First-principles data

We ran r2SCAN meta-GGA on a neutral Sn vacancy defect in BiSnCoLa4 [P21/m] (28-atom supercell, referenced to the pure elements) and found that its ΔE_f is 3.2 eV.

We ran DFT (PBEsol) on Cl substituting for N in Ba2PdCuN [P4/mmm] (1 in 6) and found that its substitution energy is -0.6 eV.

When a neutral Mo vacancy defect (next to 8 Ge and 2 Si) in ordered MoSi0.5Ge1.5 [Cm] (36-atom supercell) is calculated with r2SCAN meta-GGA, the mean outward displacement of first-shell atoms from the defect site is -0.030 Å and the displacement d_max of the most displaced host atom is 0.075 Å.

We ran r2SCAN meta-GGA on a neutral Ta vacancy defect (6-fold site) in KTaO3 (potassium tantalum oxide) [C2/c] (40-atom supercell) and found that its net magnetic moment of the simulation cell (spin only) is 1 μ_B and its maximum local spin moment is 0.194 μ_B.

We ran r2SCAN meta-GGA on ordered BaIn2.5Al1.5 [C222] and found that its DOS within ~0.4 eV of E_F is 0.259 states/eV per atom.

When the (100) surface of CaAl2Te4 [I422] (12.0 Å film) is calculated with DFT (PBEsol), the γ_surf is 0.2 J m⁻².

We ran HLE16 on the VMnKF6 (11-20) surface [P312] (slab thickness = 10.9 Å) and found that its net magnetization is 0.8 Bohr magnetons per atom.

When TaCu2LiS4 [P-42m] is calculated with HSE06 hybrid DFT, the atomic volume is 24 Å³/atom.

When the neutral H interstitial in Al10Cu2Pt3 [I4/mmm] (30-atom supercell) is calculated with r2SCAN-L, the DOS within ~0.4 eV of E_F is 0.340 states/eV per atom.

When Al substituting for Hg in Hg2Zn5Se7 [Imm2] (1 in 4) is calculated with HSE06 hybrid DFT, the calculated widest band gap in the vicinity of the Fermi level is 1.243 eV and the calculated HOMO-LUMO gap is 0.000 eV.

When the Ni2Pd5 (1 0 0) surface [I4/mmm] (slab thickness = 4.0 Å) is calculated with DFT-LDA, the work function φ is 4.9 eV.

When neutral antisite Se on the Zr sublattice (next to 1 S, 4 Se and 1 Te) in a sheet of Zr3S2Se3Te (27-atom supercell, referenced to the pure elements) is calculated with vdW-DF-C09 (remark: doubtful: it includes the strain energy of another functional's geometry), the ΔE_f is 5.1 eV.

We ran HSE06 hybrid DFT on a thin film exposing the (100) face of Au7Pd5 (~13 Å slab cut parallel to {10-12} of the hexagonal parent structure, with Cd occupying the outermost Au sites) and found that its DOS within ~0.2 eV of E_F is 0.266 states/eV per atom.

We ran r2SCAN meta-GGA on BiTa2K3O9 [P-3m1] and found that its cell length a is 5.725 Å and its c lattice constant is 7.018 Å.

We ran DFT (PBEsol) on BiIn2Sb [P-4m2] and found that its mixing enthalpy with respect to F-43m InSb and F-43m InBi is 4.777 meV atom⁻¹.

We ran r2SCAN+SOC on Pt3S2Se2Te2 [P3m1] and found that its DOS within ~0.4 eV of E_F is 0.312 states/eV per atom.